Computed values

| Formula | Symmetry | System | Functional | Remark | Result |
|---|---|---|---|---|---|
| ordered Ge0.625Si0.375 | P3m1, no. 156 | +2.4% biaxial strain in the (0001) plane, other dimensions held | PET-OMat-S (machine-learned potential) | - | energy relative to the unstrained structure 13.41 meV atom⁻¹; half-trace of the in-plane stress tensor (compression negative) 3.743 GPa |
| strontium zirconium titanium oxide (Sr3ZrTi2O9) | P-3m1, no. 164 | +3% uniaxial strain along [0001], other dimensions held | SevenNet-0 (machine-learned potential) | - | energy relative to the unstrained structure 8.392 meV atom⁻¹; applied uniaxial stress (σ > 0 for tension) 6.669 GPa |
| Ba2TiSnO6 | P4/mmm | +1% biaxial strain in the (001) plane | BLYP | - | energy relative to the unstrained structure 2.216 meV atom⁻¹; half-trace of the in-plane stress tensor (compression negative) 2.388 GPa |
| tantalum tungsten selenide (TaWSe4) | C2/m, no. 12 | +3% biaxial strain in the (100) plane, other dimensions held | optB88-vdW | - | energy relative to the unstrained structure 24.06 meV atom⁻¹; half-trace of the in-plane stress tensor (compression negative) 5.551 GPa |
| InGaNAs | R3m, no. 160 | -1% uniaxial strain along [0001] | SevenNet-l3i5 (machine-learned potential) | - | energy relative to the unstrained structure 0.686 meV atom⁻¹; applied uniaxial stress (σ > 0 for tension) -1.146 GPa |
| ScCu2GaO4 | P-3m1 | +3% biaxial strain in the (0001) plane | MACE-MPA-0 (machine-learned potential) | - | energy relative to the unstrained structure 15.13 meV atom⁻¹; half-trace of the in-plane stress tensor (compression negative) 6.381 GPa |
| Cs2LiGaH4F2 | C2/m, no. 12 | +2% uniaxial strain along [001], other dimensions held | DFT (LDA) | - | energy relative to the unstrained structure 1.327 meV atom⁻¹; applied uniaxial stress (σ > 0 for tension) 1.399 GPa |
| indium gallium aluminum antimonide (In2Ga3AlSb6) | Pmm2, no. 25 | -1.2% biaxial strain in the (100) plane | PET-MAD-S 1.6 (machine-learned potential) | - | energy relative to the unstrained structure 2.669 meV atom⁻¹; half-trace of the in-plane stress tensor (compression negative) -1.169 GPa |
| Ba4P2FCl | C2/m, no. 12 | -0.5% biaxial strain in the (010) plane | PBE+D4 | - | energy relative to the unstrained structure 0.257 meV atom⁻¹; half-trace of the in-plane stress tensor (compression negative) -0.275 GPa |
| beta-NaFeO2-type zinc germanium nitride | - | -2% biaxial strain in the (001) plane | MACE-MPA-0 (machine-learned potential) | - | energy relative to the unstrained structure 12.08 meV atom⁻¹; half-trace of the in-plane stress tensor (compression negative) -8.401 GPa |
| ordered Hf0.75Zr0.25O2 | Amm2, no. 38 | +0.8% biaxial strain in the (100) plane | DFT-PBEsol | - | energy relative to the unstrained structure 1.175 meV atom⁻¹; half-trace of the in-plane stress tensor (compression negative) 2.363 GPa |
| ordered Ge0.5Si2.5N4 | Pm, no. 6 | -1.6% biaxial strain in the (001) plane | GFN1-xTB (tight binding) | - | energy relative to the unstrained structure 6.056 meV atom⁻¹; half-trace of the in-plane stress tensor (compression negative) -5.302 GPa |
| cobalt boride (Co4B3) | C2/c, no. 15 | +3% biaxial strain in the (100) plane | MACE-MPA-0 (machine-learned potential) | - | energy relative to the unstrained structure 20.07 meV atom⁻¹; half-trace of the in-plane stress tensor (compression negative) 11.78 GPa |
| monoclinic InSe | C2/m | +1.5% uniaxial strain along [010] | PET-OMAD-S+D3(BJ) (machine-learned potential) | - | energy relative to the unstrained structure 1.005 meV atom⁻¹; applied uniaxial stress (σ > 0 for tension) 0.853 GPa |
| ordered Hf0.5Zr0.5O2 | Pmmn, no. 59 | +1% uniaxial strain along [010] | DFT-PBEsol | - | energy relative to the unstrained structure 0.851 meV atom⁻¹; applied uniaxial stress (σ > 0 for tension) 2.482 GPa |
| NiAs-type manganese(II) selenide | P6_3/mmc, no. 194 | -1% uniaxial strain along [1-100] | PET-OMat-S (machine-learned potential) | - | energy relative to the unstrained structure 0.378 meV atom⁻¹; applied uniaxial stress (σ > 0 for tension) -0.650 GPa |
| gallium(III) nitride (GaN) | - | +2.4% biaxial strain in the (11-20) plane | Stillinger-Weber (force field) | - | energy relative to the unstrained structure 15.70 meV atom⁻¹; half-trace of the in-plane stress tensor (compression negative) 8.984 GPa |
| La4AgAuCu2Se8 | P2 | +3% uniaxial strain along [010] | PET-OMat-S (machine-learned potential) | - | energy relative to the unstrained structure 2.109 meV atom⁻¹; applied uniaxial stress (σ > 0 for tension) 0.912 GPa |
| 2H-SnS2 | P-3m1 | +1% uniaxial strain along [1-100] | r2SCAN+D3(BJ) | - | energy relative to the unstrained structure 0.859 meV atom⁻¹; applied uniaxial stress (σ > 0 for tension) 1.232 GPa |
| NaCdSb | Pnma | -2.4% biaxial strain in the (100) plane | DFT-r2SCAN | - | energy relative to the unstrained structure 9.267 meV atom⁻¹; half-trace of the in-plane stress tensor (compression negative) -2.392 GPa |
| hafnium tungsten nitride (HfWN2) | P-6m2, no. 187 | +6.75% shear strain between [0001] and [11-20] | MACE-MPA-0 (machine-learned potential) | - | energy relative to the unstrained structure 12.94 meV atom⁻¹; tangential stress 5.820 GPa |
| B2 nickel monoaluminide | Pm-3m, no. 221 | -2.4% uniaxial strain along [001] | DFT-PBEsol | doubtful | energy relative to the unstrained structure 2.047 meV atom⁻¹ |
| nickel lead phosphide (NiPb3P4) | I-42m, no. 121 | +2% biaxial strain in the (100) plane, other dimensions held | MACE-MPA-0 (machine-learned potential) | - | energy relative to the unstrained structure 6.096 meV atom⁻¹; half-trace of the in-plane stress tensor (compression negative) 1.746 GPa |
| 1T-tin(IV) selenide | P-3m1, no. 164 | +2.25% uniaxial strain along [11-20], other dimensions held | PET-OMat-S+D3(BJ) (machine-learned potential) | - | energy relative to the unstrained structure 3.902 meV atom⁻¹; applied uniaxial stress (σ > 0 for tension) 2.067 GPa |
| stannite-type Cu2HgSnSe4 | - | +3% shear strain between [100] and [001] | DFT-r2SCAN | - | energy relative to the unstrained structure 2.042 meV atom⁻¹; tangential stress 0.893 GPa |
| GeSb2SeTe3 | - | two-dimensional crystal, +1% biaxial strain in its plane | optB88-vdW | - | energy relative to the unstrained structure 1.510 meV atom⁻¹; mean in-plane stress (σxx + σyy)/2 (negative in compression) 1.049 N/m |
| ordered Cs0.75Rb0.25Cl | Cmmm, no. 65 | +2% uniaxial strain along [010], other dimensions held | DFT-PBE | - | energy relative to the unstrained structure 0.800 meV atom⁻¹; applied uniaxial stress (σ > 0 for tension) 0.662 GPa |
| Ga6SbAs5 | P3m1, no. 156 | +3% biaxial strain in the (11-20) plane | SevenNet-l3i5 (machine-learned potential) | - | energy relative to the unstrained structure 13.67 meV atom⁻¹; half-trace of the in-plane stress tensor (compression negative) 2.867 GPa |
| rock-salt yttrium monoselenide | Fm-3m, no. 225 | -3% biaxial strain in the (001) plane, other dimensions held | MACE-MPA-0 (machine-learned potential) | - | energy relative to the unstrained structure 31.61 meV atom⁻¹; half-trace of the in-plane stress tensor (compression negative) -7.654 GPa |
| copper (Cu) | - | +2.4% uniaxial strain along [111] | EAM (force field) | - | energy relative to the unstrained structure 3.981 meV atom⁻¹; applied uniaxial stress (σ > 0 for tension) 4.476 GPa |
| W8SiCN6 | Fmm2, no. 42 | -1% uniaxial strain along [100] | PET-MAD-S 1.6 (machine-learned potential) | - | energy relative to the unstrained structure 1.443 meV atom⁻¹; applied uniaxial stress (σ > 0 for tension) -4.222 GPa |
| HfPtSi | Pnma | +2% biaxial strain in the (001) plane, other dimensions held | PET-OMAD-S (machine-learned potential) | - | energy relative to the unstrained structure 15.93 meV atom⁻¹; half-trace of the in-plane stress tensor (compression negative) 7.705 GPa |